Within r2SCAN, Sr2CuIn (Amm2) is found to have a bare plasma frequency ωpl of 3.74 eV, a root-mean-square Fermi velocity of 4.78 ×10⁵ m/s, a bulk resistivity × electron mean free path of 18.3 ×10⁻¹⁶ Ω m², a smallest principal plasma frequency of 2.06 eV, a largest intraband plasma frequency of 5.13 eV and a ρ0λ along the best axis of 10.9 ×10⁻¹⁶ Ω m².
Y6Pd5Sn (Cmmm) was studied in r2SCAN, where its bare plasma frequency ωpl equals 3.70 eV, its root-mean-square Fermi velocity equals 4.32 ×10⁵ m/s, its bulk resistivity × electron mean free path equals 16.9 ×10⁻¹⁶ Ω m², its smallest principal plasma frequency equals 3.58 eV, its largest intraband plasma frequency equals 3.91 eV and its ρ0λ along the best axis equals 15.8 ×10⁻¹⁶ Ω m².
Ca₂PdZn (P2₁/m) was studied in r2SCAN, where its bare plasma frequency ωpl equals 4.39 eV, its root-mean-square Fermi velocity equals 5.66 ×10⁵ m/s, its bulk resistivity × electron mean free path equals 15.8 ×10⁻¹⁶ Ω m², its smallest principal plasma frequency equals 3.42 eV, its largest intraband plasma frequency equals 5.35 eV and its ρ0λ along the best axis equals 11.2 ×10⁻¹⁶ Ω m².
Within r2SCAN, La₃NiGa₂ (Pnma) is found to have a bare plasma frequency ωpl of 1.85 eV, a root-mean-square Fermi velocity of 2.22 ×10⁵ m/s, a bulk resistivity × electron mean free path of 34.4 ×10⁻¹⁶ Ω m², a smallest principal plasma frequency of 1.31 eV, a largest intraband plasma frequency of 2.28 eV and a ρ0λ along the best axis of 23.2 ×10⁻¹⁶ Ω m².
Sr₂CaAu (Cmcm) was studied in r2SCAN, where its bare plasma frequency ωpl equals 3.10 eV, its root-mean-square Fermi velocity equals 3.73 ×10⁵ m/s, its bulk resistivity × electron mean free path equals 21.4 ×10⁻¹⁶ Ω m², its smallest principal plasma frequency equals 2.40 eV, its largest intraband plasma frequency equals 3.61 eV and its ρ0λ along the best axis equals 17.1 ×10⁻¹⁶ Ω m².
Ca₂PdInO₆ (P2₁/c) was studied in r2SCAN, where its bare plasma frequency ωpl equals 1.06 eV, its root-mean-square Fermi velocity equals 1.05 ×10⁵ m/s, its bulk resistivity × electron mean free path equals 49.7 ×10⁻¹⁶ Ω m², its smallest principal plasma frequency equals 1.03 eV, its largest intraband plasma frequency equals 1.11 eV and its ρ0λ along the best axis equals 45.8 ×10⁻¹⁶ Ω m².
ScMg₂CBi (P4/mmm) was studied in r2SCAN, where its bare plasma frequency ωpl equals 2.16 eV, its root-mean-square Fermi velocity equals 5.95 ×10⁵ m/s, its bulk resistivity × electron mean free path equals 65.2 ×10⁻¹⁶ Ω m², its smallest principal plasma frequency equals 1.66 eV, its largest intraband plasma frequency equals 2.38 eV and its ρ0λ along the best axis equals 55.2 ×10⁻¹⁶ Ω m².
Within r2SCAN+rVV10, ZrTeS (P3m1) is found to have a bare plasma frequency ωpl of 0.39 eV, a root-mean-square Fermi velocity of 2.30 ×10⁵ m/s, a bulk resistivity × electron mean free path of 883 ×10⁻¹⁶ Ω m², a smallest principal plasma frequency of 0.14 eV, a largest intraband plasma frequency of 0.46 eV and a ρ0λ along the best axis of 643 ×10⁻¹⁶ Ω m².
Within r2SCAN, La₂RuP (Amm2) is found to have a bare plasma frequency ωpl of 2.88 eV, a root-mean-square Fermi velocity of 3.24 ×10⁵ m/s, a bulk resistivity × electron mean free path of 20.5 ×10⁻¹⁶ Ω m², a smallest principal plasma frequency of 1.79 eV, a largest intraband plasma frequency of 3.79 eV and a ρ0λ along the best axis of 12.8 ×10⁻¹⁶ Ω m².
Within r2SCAN, CoNi₄Ga₅ (P4/mmm) is found to have a bare plasma frequency ωpl of 6.15 eV, a root-mean-square Fermi velocity of 6.67 ×10⁵ m/s, a bulk resistivity × electron mean free path of 9.01 ×10⁻¹⁶ Ω m², a smallest principal plasma frequency of 5.33 eV, a largest intraband plasma frequency of 6.52 eV and a ρ0λ along the best axis of 7.92 ×10⁻¹⁶ Ω m².
SrCaGa₂Sn₂ (P6₃/mmc) was studied in r2SCAN, where its bare plasma frequency ωpl equals 2.43 eV, its root-mean-square Fermi velocity equals 4.94 ×10⁵ m/s, its bulk resistivity × electron mean free path equals 44.9 ×10⁻¹⁶ Ω m², its smallest principal plasma frequency equals 1.93 eV, its largest intraband plasma frequency equals 3.21 eV and its ρ0λ along the best axis equals 27.6 ×10⁻¹⁶ Ω m².
Within r2SCAN, Ti4Sn2N (I4/mmm) is found to have a bare plasma frequency ωpl of 2.72 eV, a root-mean-square Fermi velocity of 2.51 ×10⁵ m/s, a bulk resistivity × electron mean free path of 18.4 ×10⁻¹⁶ Ω m², a smallest principal plasma frequency of 2.60 eV, a largest intraband plasma frequency of 2.77 eV and a ρ0λ along the best axis of 18.0 ×10⁻¹⁶ Ω m².